{"formula": "monoclinic (P21/c) HfO2 with Ca on 3.12% of the cation sites and W on 3.12% of the cation sites", "case": "stress-free, one quasi-random Hf30CaWO64 cell", "xc": "r2SCAN+rVV10", "effective CN of Ca": 6.7, "mean bond length at Ca sites [Å]": 2.279, "effective CN of Hf": 6.7, "mean bond length at Hf sites [Å]": 2.124, "effective CN of W": 6.3, "mean bond length at W sites [Å]": 1.974}